First-principles data

## rhombohedral MnPtS$_{2}$ (R$\bar{3}$m, no. 166), FM
RPA@PBEsol results
remark: doubtful: it includes the strain energy of another functional's geometry
formation energy: -0.5 eV/atom